TiRuCu₄ (space group F4̄3m, #216)
functional: PBEsol
formation energy per atom: -0.03 eV per atom